First-principles data

Within PBEsol+DMFT, TaRhRu2 in I-4m2 (lattice parameters set to TaRhCu2 values) is found to have a theoretical energy gap of 0.00 eV. SrLaPSe in R3m (+1.6% isotropic strain within the (0001) plane) was studied in PBEsol, where its theoretical energy gap equals 0.93 eV. Sn6SiO8 in F-43m was studied in r²SCAN, where its theoretical energy gap equals 1.75 eV. Within MN12-SX, InAlPSb in R3m (remark: doubtful) is found to have a theoretical energy gap of 0.22 eV. Within DD-RSH-CAM, Be4Zn4S7Se in P3m1 is found to have a theoretical energy gap of 4.45 eV. Cd2OSe in Fdd2 was studied in r²SCAN50, where its theoretical energy gap equals 3.26 eV. Within HSE06, Cs2LiSbCl6 in Fm-3m (on the lattice of Cs2LiYCl6) is found to have a theoretical energy gap of 3.78 eV. Fe3N2 in I4/mmm (+0.75% strain applied along the [100] axis) was studied in HSE06 (remark: not the ground state), where its theoretical energy gap equals 0.00 eV. TiSiO4 in F-43m was studied in PBEsol, where its theoretical energy gap equals 4.09 eV. Within vdW-DF-cx, RbTl2NbSe4 in I-42m is found to have a theoretical energy gap of 1.88 eV. Within OFR2, In3AlNP3 in Cm (shear strain of +1.8% between the [001] and [010] directions) is found to have a theoretical energy gap of 0.00 eV. Within r²SCAN, BeZn3Se4 in Pm (+2.4% isotropic strain within the (010) plane) is found to have a theoretical energy gap of 2.04 eV. InSi2HS in P3m1 was studied in PBE0, where its theoretical energy gap equals 3.24 eV. ordered Ba0.5Ca0.5O in P4/mmm was studied in HSE06, where its theoretical energy gap equals 3.38 eV. GaGe2Bi in I-42d was studied in r²SCAN, where its theoretical energy gap equals 0.00 eV. BaAgN2 in P4/mmm was studied in OFR2, where its theoretical energy gap equals 0.00 eV.